Simulation summary

Compound & System & Theory & Remark & Apparent barrier (transition state vs. separated reactants) [eV] & Activation energy E$_{a}$ referenced to the adsorbed state [eV] & Shift of the transition-state energy by the inhibitor, inhibited less uninhibited surface, each at its best site [eV] \\
\hline
a-SiO$_{2}$ (4.1 OH/nm²) & reaction Ru(C6H6)(chd) → Ru(C6H6)* + chd (Ru(C6H6)(chd) = (benzene)(1,3-cyclohexadiene)ruthenium) at a full inhibitor layer of (dimethylamino)trimethylsilane (bound by SiMe3(NMe2) + H* → SiC3H9* + C2H7N; 2.8 per nm²), slab cell with a surface area of 1.45 nm² & r2SCAN+rVV10 & not checked against measurements; a higher saddle may lie on the way; from a constrained structure, not a true saddle; one patch of a glass that a learned potential made; the constraint may raise the top; the slab has a lower form; the true top may be higher & 4.00 & 4.64 & 3.39 \\